Relaxed structures from a DFT study of Mg on Al's site at the perfect basal screw dislocation in AlN (P63mc)

They can include metastable forms and reference structures, such as a clean host or a free molecule. Learned potentials proposed many of the starting structures, and made any amorphous part.

The defect in the dipole's cell (Al287MgN288, charge -1), relaxed in r2SCAN:
576
Lattice="16.2484 -14.9327 1.5532 16.1962 14.9327 -1.5536 0 0 12.4276" pbc="T T T"
N 22.725 7.178 -0.659
Al 10.13 7.758 -0.593
Al 20.932 7.767 -0.483
N 20.937 9.667 -0.459
N 20.932 4.707 -0.382
Al 11.941 5.28 -0.386
N 11.928 7.173 -0.436
N 17.322 7.182 -0.369
Al 15.529 7.767 -0.36
N 15.531 9.662 -0.36
Al 11.932 10.241 -0.446
Al 17.325 10.253 -0.357
N 15.533 4.691 -0.282
Al 17.326 5.285 -0.297
N 17.323 12.149 -0.287
Al 15.529 12.739 -0.261
N 11.925 2.188 -0.163
Al 20.917 2.799 -0.249
N 17.314 2.205 -0.124
Al 15.528 2.793 -0.134
N 15.55 -0.294 0.122
Al 17.336 0.306 0.097
N 20.95 -0.301 0.175
Al 11.957 0.287 0.158
N 3.776 2.196 0.184
Al 29.062 2.792 0.183
N 17.35 -2.782 0.29
Al 15.56 -2.192 0.265
Al 22.731 0.304 0.28
N 25.417 2.19 0.337
N 11.963 -2.799 0.356
Al 20.962 -2.198 0.379
N 10.199 -0.312 0.351
Al 10.177 -2.198 0.5
Al 7.441 2.786 0.519
N 10.166 -5.271 0.622
Al 22.76 -4.676 0.633
N 22.747 -2.789 0.618
N 7.439 4.68 0.583
Al 25.449 5.268 0.596
N 26.387 -5.283 0.942
Al 6.536 -4.679 0.927
N 9.214 7.165 0.945
Al 23.644 7.762 0.867
N 6.523 -2.777 0.958
Al 23.67 2.786 1.002
N 23.662 4.687 0.959
Al 9.224 5.269 0.954
Al 26.4 -2.198 1.068
N 20.02 7.186 1.087
Al 12.833 7.764 1.125
N 12.838 9.655 1.115
Al 20.025 10.249 1.112
N 28.19 -2.802 1.206
Al 4.732 -2.205 1.171
N 26.433 -0.315 1.239
N 9.176 2.182 1.236
N 12.844 4.686 1.195
Al 20.023 5.289 1.17
N 14.628 7.176 1.194
Al 18.226 7.768 1.175
N 18.229 9.665 1.187
Al 14.629 10.25 1.195
Al 6.481 0.319 1.302
N 18.228 4.7 1.264
Al 14.635 5.281 1.256
N 14.632 12.145 1.277
Al 18.226 12.737 1.274
N 4.721 -0.306 1.373
N 31.781 -0.296 1.441
Al 28.182 0.29 1.412
N 14.622 2.197 1.437
N 19.999 2.204 1.356
Al 12.836 2.791 1.376
Al 18.22 2.799 1.403
Al 1.12 0.299 1.462
N 14.657 -12.736 1.672
Al 18.243 -12.137 1.699
N 12.87 -0.303 1.728
N 18.248 -0.291 1.672
Al 14.649 0.296 1.655
Al 20.037 0.311 1.677
N 28.157 2.194 1.725
N 18.26 -10.239 1.841
N 14.659 -2.788 1.835
Al 18.257 -2.19 1.833
Al 4.683 2.804 1.78
N 12.878 -10.243 1.914
Al 14.667 -9.652 1.852
Al 20.05 -9.642 1.929
N 14.662 -7.756 1.915
Al 18.257 -7.161 1.932
N 18.259 -5.268 1.921
Al 14.663 -4.683 1.915
N 20.045 -2.783 1.937
Al 12.868 -2.2 1.881
Al 9.222 0.269 1.897
N 6.436 2.171 1.939
Al 26.375 2.795 1.894
N 20.051 -7.752 2.019
Al 12.866 -7.169 1.985
N 12.869 -5.276 1.997
Al 20.056 -4.676 1.996
N 23.726 -0.299 2.002
N 9.238 -2.781 2.099
N 26.381 4.688 2.106
Al 6.505 5.269 2.126
N 9.243 -7.76 2.165
Al 23.669 -7.171 2.241
N 23.678 -5.275 2.212
Al 9.25 -4.682 2.19
Al 23.678 -2.186 2.181
N 22.727 7.173 2.443
N 7.456 -5.266 2.456
Al 25.47 -4.681 2.477
Al 7.455 -2.194 2.5
Al 22.729 5.268 2.523
Al 10.129 7.763 2.514
N 25.463 -2.786 2.576
N 10.154 4.679 2.554
Al 20.933 7.764 2.622
N 20.937 9.665 2.647
N 3.821 -2.786 2.724
N 7.502 -0.299 2.709
N 22.661 2.182 2.699
N 20.929 4.709 2.725
Al 11.94 5.281 2.721
N 11.926 7.175 2.671
N 17.323 7.182 2.737
Al 15.529 7.768 2.746
N 15.532 9.662 2.747
Al 11.929 10.245 2.661
Al 17.326 10.252 2.75
Al 29.085 -2.196 2.788
Al 25.436 0.272 2.797
Al 10.15 2.794 2.778
N 15.534 4.691 2.824
Al 17.327 5.286 2.809
N 17.325 12.149 2.819
Al 15.531 12.739 2.846
N 29.097 -0.301 2.95
N 11.924 2.188 2.943
Al 20.909 2.807 2.868
N 2.028 -0.297 2.989
Al 3.808 0.306 2.975
Al 30.873 0.296 3.015
N 17.314 2.202 2.98
Al 15.528 2.792 2.972
N 17.346 -12.736 3.229
Al 15.556 -12.142 3.243
N 15.555 -0.294 3.224
Al 17.344 0.303 3.198
N 20.937 -0.298 3.287
Al 11.956 0.287 3.265
N 3.776 2.197 3.291
Al 29.062 2.792 3.292
N 15.568 -10.244 3.389
Al 17.358 -9.648 3.402
N 17.351 -2.782 3.394
Al 15.56 -2.193 3.371
Al 22.702 0.327 3.39
N 25.404 2.193 3.434
N 20.958 -10.233 3.482
Al 11.97 -9.652 3.494
N 11.958 -7.754 3.545
N 17.357 -7.754 3.476
Al 15.562 -7.165 3.469
N 15.563 -5.271 3.47
Al 17.358 -4.676 3.466
N 11.963 -2.8 3.463
Al 20.955 -2.194 3.492
N 10.198 -0.312 3.457
Al 20.96 -7.165 3.59
N 20.964 -5.271 3.568
Al 11.962 -4.692 3.557
Al 10.177 -2.198 3.607
Al 7.442 2.786 3.627
Al 10.16 -7.172 3.703
N 10.165 -5.272 3.727
Al 22.758 -4.672 3.739
N 22.742 -2.78 3.715
N 7.439 4.68 3.69
Al 25.449 5.271 3.705
N 22.753 -7.767 3.768
N 26.383 -5.275 4.048
Al 6.535 -4.677 4.034
Al 23.644 7.762 3.972
N 6.522 -2.776 4.065
Al 23.661 2.794 4.125
N 23.663 4.695 4.063
Al 9.224 5.271 4.061
N 9.213 7.167 4.051
Al 26.392 -2.186 4.177
N 20.019 7.188 4.192
Al 12.833 7.765 4.231
N 12.838 9.656 4.22
Al 20.025 10.25 4.218
N 28.183 -2.797 4.313
Al 4.732 -2.204 4.277
N 26.413 -0.305 4.346
N 9.177 2.182 4.343
N 12.843 4.686 4.301
Al 20.02 5.291 4.279
N 14.627 7.177 4.3
Al 18.225 7.769 4.282
N 18.229 9.666 4.294
Al 14.629 10.25 4.301
Al 6.481 0.32 4.41
N 18.226 4.7 4.37
Al 14.635 5.281 4.362
N 14.634 12.145 4.383
Al 18.226 12.737 4.38
N 4.721 -0.306 4.479
N 31.785 -0.296 4.546
Al 28.171 0.291 4.521
N 14.621 2.196 4.542
N 19.992 2.207 4.464
Al 12.836 2.792 4.482
Al 18.215 2.8 4.511
Al 1.122 0.299 4.569
N 14.657 -12.736 4.78
Al 18.243 -12.137 4.806
N 12.87 -0.304 4.833
N 18.243 -0.292 4.776
Al 14.649 0.296 4.758
Al 20.03 0.314 4.794
N 28.153 2.194 4.831
N 18.259 -10.239 4.947
N 14.659 -2.789 4.94
Al 18.254 -2.19 4.941
Al 4.683 2.804 4.886
N 12.878 -10.244 5.021
Al 14.667 -9.652 4.958
Al 20.05 -9.643 5.036
N 14.662 -7.756 5.021
Al 18.257 -7.162 5.039
N 18.258 -5.269 5.028
Al 14.662 -4.683 5.022
N 20.041 -2.784 5.042
Al 12.868 -2.2 4.988
Al 9.222 0.269 5.004
N 6.436 2.171 5.046
Al 26.369 2.789 5.001
N 20.05 -7.753 5.125
Al 12.866 -7.169 5.091
N 12.869 -5.276 5.104
Al 20.055 -4.676 5.104
N 23.707 -0.287 5.058
N 9.238 -2.78 5.205
N 26.382 4.686 5.211
Al 6.506 5.269 5.233
N 9.243 -7.757 5.272
Al 23.668 -7.168 5.348
N 23.676 -5.27 5.317
Al 9.25 -4.682 5.296
Al 23.668 -2.176 5.282
N 22.724 7.182 5.547
N 7.456 -5.265 5.562
Al 25.466 -4.673 5.585
Al 7.455 -2.194 5.607
Al 22.728 5.28 5.626
Al 10.128 7.765 5.62
N 25.456 -2.777 5.683
N 10.154 4.679 5.661
Al 20.931 7.768 5.728
N 3.821 -2.786 5.831
N 7.502 -0.299 5.817
N 22.663 2.191 5.789
N 20.928 4.714 5.831
Al 11.94 5.281 5.828
N 11.925 7.176 5.777
N 17.322 7.183 5.843
N 20.936 9.667 5.753
Al 11.93 10.245 5.767
Al 29.087 -2.194 5.893
Al 25.412 0.265 5.932
Al 10.15 2.794 5.885
N 15.531 4.691 5.93
Al 17.324 5.286 5.916
Al 15.528 7.768 5.853
N 15.532 9.662 5.853
Al 17.326 10.253 5.856
N 17.325 12.149 5.926
N 29.107 -0.3 6.048
Al 20.908 2.808 5.976
Al 15.532 12.739 5.952
N 2.029 -0.297 6.095
Al 3.809 0.306 6.082
Al 30.879 0.297 6.117
N 11.925 2.188 6.05
N 17.307 2.203 6.085
Al 15.524 2.793 6.078
N 17.346 -12.735 6.336
Al 15.557 -12.141 6.349
N 15.547 -0.295 6.327
Al 17.334 0.304 6.301
N 20.935 -0.294 6.39
Al 11.957 0.286 6.371
N 3.776 2.196 6.398
Al 29.062 2.795 6.396
N 15.568 -10.243 6.496
Al 17.358 -9.648 6.508
N 17.347 -2.785 6.499
Al 15.559 -2.193 6.477
Al 22.712 0.33 6.501
N 25.401 2.196 6.541
N 20.958 -10.232 6.589
Al 11.969 -9.652 6.6
N 17.356 -7.755 6.583
Al 15.562 -7.165 6.576
N 15.562 -5.272 6.576
Al 17.357 -4.678 6.573
N 11.964 -2.799 6.57
Al 20.951 -2.19 6.601
N 10.199 -0.312 6.564
N 11.959 -7.753 6.652
Al 20.961 -7.167 6.696
N 20.964 -5.276 6.672
Al 11.963 -4.692 6.664
Al 10.177 -2.198 6.715
Al 7.442 2.785 6.734
Al 10.161 -7.169 6.809
N 10.166 -5.269 6.833
Al 22.755 -4.667 6.845
N 22.735 -2.778 6.815
N 7.439 4.679 6.797
Al 25.451 5.279 6.808
N 22.754 -7.767 6.875
Al 6.536 -4.679 7.142
Al 23.643 7.755 7.082
N 26.383 -5.273 7.152
N 6.523 -2.777 7.172
Al 23.646 2.821 7.222
N 23.671 4.722 7.154
Al 9.223 5.271 7.167
N 9.212 7.167 7.156
Al 26.398 -2.183 7.283
N 20.017 7.193 7.297
Al 12.833 7.765 7.338
N 12.839 9.655 7.326
Al 20.025 10.247 7.326
N 28.188 -2.8 7.417
Al 4.732 -2.205 7.385
N 26.46 -0.304 7.436
N 9.177 2.182 7.45
N 12.843 4.685 7.408
Al 20.015 5.297 7.383
N 14.628 7.176 7.407
Al 18.224 7.771 7.388
N 18.227 9.667 7.401
Al 14.63 10.25 7.408
Al 6.482 0.319 7.517
N 18.221 4.702 7.474
Al 14.635 5.281 7.47
N 14.636 12.145 7.489
Al 18.226 12.736 7.488
N 4.721 -0.307 7.587
Al 28.197 0.297 7.622
N 19.983 2.207 7.563
Al 12.837 2.791 7.59
Al 18.212 2.799 7.615
N 31.786 -0.295 7.653
Al 1.123 0.299 7.675
N 14.622 2.196 7.651
N 14.657 -12.735 7.886
Al 18.244 -12.136 7.913
N 12.87 -0.303 7.941
N 18.22 -0.293 7.87
Al 14.65 0.295 7.866
Al 20.015 0.307 7.903
N 28.157 2.2 7.937
N 14.659 -2.788 8.048
Al 18.255 -2.188 8.045
Al 4.683 2.803 7.994
N 12.878 -10.241 8.127
N 18.26 -10.239 8.055
Al 14.667 -9.651 8.065
Al 20.051 -9.642 8.143
N 14.662 -7.755 8.129
Al 18.256 -7.164 8.146
N 18.255 -5.273 8.135
Al 14.663 -4.683 8.129
N 20.034 -2.802 8.139
Al 12.868 -2.199 8.095
N 23.79 -0.285 8.064
Al 9.222 0.268 8.111
Al 26.369 2.796 8.102
N 20.051 -7.751 8.234
Al 12.866 -7.169 8.198
N 12.869 -5.276 8.211
Al 20.053 -4.682 8.207
N 6.436 2.171 8.153
N 9.238 -2.782 8.313
N 26.38 4.69 8.318
Al 6.506 5.27 8.339
N 9.248 -7.75 8.377
N 23.675 -5.266 8.423
Al 9.249 -4.684 8.404
Al 23.675 -2.145 8.37
Al 23.668 -7.164 8.455
N 7.455 -5.268 8.67
Al 25.467 -4.669 8.69
Al 7.455 -2.195 8.714
Al 22.725 5.249 8.734
N 22.726 7.168 8.658
Al 10.13 7.761 8.724
N 25.461 -2.776 8.788
N 22.677 2.331 8.83
N 10.154 4.679 8.767
Al 20.933 7.758 8.837
N 3.821 -2.787 8.938
N 7.502 -0.3 8.924
N 20.91 4.733 8.938
Al 11.94 5.28 8.935
N 11.927 7.174 8.884
N 20.937 9.663 8.861
Al 11.931 10.245 8.872
Al 29.089 -2.194 8.998
Al 25.435 0.272 8.977
Al 10.15 2.794 8.991
N 15.533 4.69 9.038
Al 17.326 5.285 9.024
N 17.323 7.183 8.951
Al 15.529 7.767 8.96
N 15.531 9.662 8.961
Al 17.325 10.253 8.964
N 17.324 12.149 9.033
Al 20.915 2.823 9.057
Al 15.531 12.739 9.06
N 2.028 -0.297 9.203
N 29.111 -0.299 9.157
Al 3.809 0.306 9.189
Al 30.881 0.298 9.226
N 11.925 2.188 9.158
N 17.312 2.202 9.196
Al 15.528 2.791 9.187
N 17.346 -12.735 9.442
N 15.55 -0.295 9.438
Al 17.341 0.3 9.411
Al 15.557 -12.14 9.456
N 20.815 -0.335 9.476
Al 11.958 0.286 9.479
N 3.776 2.196 9.505
Al 29.062 2.795 9.504
N 15.568 -10.243 9.603
Al 17.358 -9.648 9.616
N 17.351 -2.782 9.609
Al 15.561 -2.192 9.585
N 25.409 2.191 9.65
N 20.958 -10.233 9.696
Al 11.969 -9.651 9.707
N 17.356 -7.755 9.691
Al 15.562 -7.164 9.683
N 15.563 -5.27 9.684
Al 17.359 -4.676 9.679
N 11.964 -2.799 9.677
Al 20.938 -2.179 9.695
N 10.199 -0.313 9.671
Mg 22.701 0.331 9.659
N 11.96 -7.753 9.759
Al 20.963 -7.161 9.804
N 20.967 -5.267 9.781
Al 11.963 -4.691 9.772
Al 10.177 -2.199 9.821
Al 7.442 2.785 9.84
Al 10.162 -7.168 9.916
N 10.167 -5.269 9.942
Al 22.758 -4.647 9.947
N 22.747 -2.747 9.926
N 7.439 4.68 9.904
Al 25.453 5.278 9.919
N 22.754 -7.767 9.981
Al 6.535 -4.681 10.248
Al 23.643 7.755 10.185
N 26.387 -5.279 10.254
N 6.522 -2.778 10.279
Al 23.664 2.815 10.288
N 23.672 4.715 10.289
Al 9.223 5.271 10.274
N 9.214 7.168 10.263
Al 26.398 -2.188 10.386
N 20.018 7.192 10.412
Al 12.833 7.764 10.445
N 12.838 9.655 10.434
Al 20.025 10.247 10.432
N 28.191 -2.799 10.522
Al 4.732 -2.205 10.492
N 26.439 -0.306 10.531
N 12.844 4.685 10.515
Al 20.018 5.294 10.494
N 14.628 7.176 10.514
Al 18.225 7.77 10.497
N 18.227 9.667 10.508
Al 14.629 10.25 10.515
Al 6.481 0.319 10.624
N 9.177 2.182 10.557
N 18.224 4.701 10.586
Al 14.636 5.28 10.577
N 14.633 12.145 10.597
Al 18.226 12.736 10.595
N 4.721 -0.307 10.694
Al 28.185 0.292 10.722
N 20 2.21 10.671
Al 12.837 2.791 10.697
Al 18.222 2.798 10.722
N 31.784 -0.296 10.762
Al 1.122 0.299 10.784
N 14.623 2.196 10.759
N 14.658 -12.734 10.993
Al 18.244 -12.137 11.02
N 12.871 -0.303 11.048
N 18.222 -0.29 11.004
Al 14.651 0.295 10.975
Al 20.016 0.306 10.985
N 28.156 2.195 11.044
Al 4.683 2.804 11.1
N 12.878 -10.241 11.235
N 18.26 -10.239 11.162
Al 14.668 -9.652 11.172
Al 20.051 -9.641 11.249
N 14.662 -7.755 11.236
N 18.258 -5.27 11.242
Al 14.663 -4.683 11.236
N 14.66 -2.788 11.155
Al 12.869 -2.199 11.202
Al 18.256 -2.186 11.155
Al 9.222 0.268 11.217
Al 26.369 2.79 11.212
N 20.051 -7.751 11.339
Al 12.866 -7.169 11.306
Al 18.257 -7.162 11.252
N 12.869 -5.276 11.318
Al 20.055 -4.677 11.317
N 20.04 -2.79 11.262
N 6.436 2.171 11.26
N 9.238 -2.782 11.42
N 23.822 -0.35 11.417
N 26.383 4.686 11.426
Al 6.506 5.27 11.446
N 9.247 -7.752 11.485
N 23.677 -5.266 11.526
Al 9.249 -4.684 11.511
Al 23.701 -2.194 11.517
Al 23.668 -7.166 11.558
N 7.455 -5.269 11.777
Al 25.477 -4.688 11.796
Al 7.455 -2.195 11.82
Al 22.73 5.274 11.846
N 25.486 -2.807 11.897
N 10.154 4.679 11.874
N 3.821 -2.787 12.045
N 7.502 -0.299 12.03
N 22.672 2.166 12.001
Al 29.086 -2.196 12.106
Al 25.466 0.258 12.116
Al 10.15 2.794 12.098
N 2.027 -0.298 12.311
N 29.099 -0.301 12.265
Al 3.808 0.306 12.296
Al 30.874 0.296 12.333
N 17.346 -12.736 12.55
Al 15.557 -12.141 12.563
N 15.568 -10.243 12.71
Al 17.358 -9.648 12.723
N 20.958 -10.232 12.803
Al 11.97 -9.653 12.815
N 17.357 -7.754 12.798
Al 15.563 -7.165 12.79
N 15.563 -5.271 12.791
Al 17.358 -4.676 12.786
N 11.959 -7.754 12.867
Al 20.96 -7.165 12.911
N 20.964 -5.273 12.889
Al 11.963 -4.692 12.879
Al 10.16 -7.17 13.025
N 22.754 -7.766 13.087
